Calculated properties

## Cl-passivated Si(001)-(2×1), reaction SiCl2(g) + Cl* → SiCl3* (insertion in a surface bond) at a surface Si atom, 2.36 nm² surface cell
transition-state theory on ωB97M-V//r2SCAN+rVV10 with a CCSD(T) cluster correction results
remark: not checked against measurements
log10 of the rate coefficient in s⁻¹ for crossing the barrier out of the adsorbed state at 800 °C: 8.9